DFT results

Calculations on NbV2Si6 (space group C222) with PET-OMat-S (machine-learned potential) yield an energy of formation of -0.48 eV/atom.

With mBEEF, we obtain for hexagonal BaGe5 (space group P6/mmm) (remark: doubtful: it includes the strain energy of another functional's geometry) an energy of formation of -0.15 eV/atom.

Calculations on Ag5Se2Cl (space group C2/m) with DFT (PBEsol) (remark: doubtful: it relaxed to a cell whose proportions differ from the given one's by over 8%) yield an energy of formation of -0.10 eV/atom.

Calculations on orthorhombic CoFe4Mn2Ni5 (space group Pmm2) with PET-OMat-S (machine-learned potential) yield an energy of formation of -0.02 eV/atom.

Calculations on monoclinic CdCu2SeSnTe3 (space group Cm) with DFT (LDA) (remark: doubtful: it includes the strain energy of another functional's geometry) yield an energy of formation of -0.05 eV/atom.

With TM, we obtain for cubic CdNi7 (space group Fm-3m) an energy of formation of 0.11 eV/atom.

Calculations on rhombohedral CoLiSe2 (space group R-3m) with OFR2 yield an energy of formation of -0.68 eV/atom.

Calculations on tetragonal ordered Sn0.8Ge0.2Te (space group I4/mmm) with DFT (r2SCAN) yield an energy of formation of -0.20 eV/atom.